Computed values

Within PBEsol+DMFT, monoclinic VAu5 in P2/m, no. 10 ((001) biaxial strain, ε = +1.5%) is found to have a maximum long-time d-shell magnetic moment in the paramagnetic phase of 3.161 μB and a largest instantaneous d-shell moment m_inst of 3.358 μB. Within PBEsol+DMFT, rhombohedral WTiC2 in R-3m, no. 166 is found to have a maximum long-time d-shell magnetic moment in the paramagnetic phase of 0.012 μB, a largest instantaneous d-shell moment m_inst of 1.504 μB and a ratio of the quasiparticle effective mass to the band mass of 1.029. Within PBEsol+DMFT, trigonal Ti2V4CN5 in P3m1, no. 156 is found to have a maximum long-time d-shell magnetic moment in the paramagnetic phase of 0.227 μB, a largest instantaneous d-shell moment m_inst of 1.731 μB and a ratio of the quasiparticle effective mass to the band mass of 1.264. Within PBEsol+DMFT, tetragonal LaMo5 in P4/mmm, no. 123 is found to have a maximum long-time d-shell magnetic moment in the paramagnetic phase of 0.138 μB, a largest instantaneous d-shell moment m_inst of 1.802 μB and a ratio of the quasiparticle effective mass to the band mass of 1.108. cubic MnCu4In in F-43m, no. 216 was studied in PBEsol+DMFT, where its maximum long-time d-shell magnetic moment in the paramagnetic phase equals 3.732 μB and its largest instantaneous d-shell moment m_inst equals 3.830 μB. Within PBEsol+DMFT, orthorhombic Ru2Pt in Immm, no. 71 is found to have a maximum long-time d-shell magnetic moment in the paramagnetic phase of 0.107 μB, a largest instantaneous d-shell moment m_inst of 1.599 μB and a ratio of the quasiparticle effective mass to the band mass of 1.178. Within PBEsol+DMFT, orthorhombic MoPd3 in Pmmn, no. 59 is found to have a maximum long-time d-shell magnetic moment in the paramagnetic phase of 0.312 μB, a largest instantaneous d-shell moment m_inst of 1.884 μB and a ratio of the quasiparticle effective mass to the band mass of 1.199. tetragonal Ta2Hf2Ru in I4/mmm, no. 139 was studied in PBEsol+DMFT, where its maximum long-time d-shell magnetic moment in the paramagnetic phase equals 0.083 μB, its largest instantaneous d-shell moment m_inst equals 1.499 μB and its ratio of the quasiparticle effective mass to the band mass equals 1.020. Within PBEsol+DMFT, hexagonal TaW2VP4 in P-6m2, no. 187 is found to have a maximum long-time d-shell magnetic moment in the paramagnetic phase of 0.208 μB, a largest instantaneous d-shell moment m_inst of 1.846 μB and a ratio of the quasiparticle effective mass to the band mass of 1.093. tetragonal YMn2Ge2 in I4/mmm, no. 139 was studied in PBEsol+DMFT, where its maximum long-time d-shell magnetic moment in the paramagnetic phase equals 3.130 μB and its largest instantaneous d-shell moment m_inst equals 3.389 μB. CuAl2-type Ta2Ni was studied in PBEsol+DMFT, where its maximum long-time d-shell magnetic moment in the paramagnetic phase equals 0.046 μB, its largest instantaneous d-shell moment m_inst equals 1.083 μB and its ratio of the quasiparticle effective mass to the band mass equals 1.052. hexagonal TiMoS2Se2 in P-6m2, no. 187 was studied in PBEsol+DMFT, where its maximum long-time d-shell magnetic moment in the paramagnetic phase equals 0.082 μB, its largest instantaneous d-shell moment m_inst equals 1.460 μB and its ratio of the quasiparticle effective mass to the band mass equals 1.089. Within PBEsol+DMFT, cubic Pd3Al in Pm-3m, no. 221 is found to have a maximum long-time d-shell magnetic moment in the paramagnetic phase of 0.043 μB, a largest instantaneous d-shell moment m_inst of 0.697 μB and a ratio of the quasiparticle effective mass to the band mass of 1.065. Within PBEsol+DMFT, tetragonal Ti2NiGa in P4/mmm, no. 123 (in the Sc2NiGa lattice) is found to have a maximum long-time d-shell magnetic moment in the paramagnetic phase of 0.409 μB, a largest instantaneous d-shell moment m_inst of 1.694 μB and a ratio of the quasiparticle effective mass to the band mass of 1.538. Within PBEsol+DMFT, A15 vanadium-gallium in Pm-3n, no. 223 ((001) biaxial strain, ε = -1.5%) is found to have a maximum long-time d-shell magnetic moment in the paramagnetic phase of 0.434 μB, a largest instantaneous d-shell moment m_inst of 1.925 μB and a ratio of the quasiparticle effective mass to the band mass of 1.380. Within PBEsol+DMFT, rhombohedral TaIrCoAl in R3m, no. 160 is found to have a maximum long-time d-shell magnetic moment in the paramagnetic phase of 1.626 μB and a largest instantaneous d-shell moment m_inst of 1.901 μB.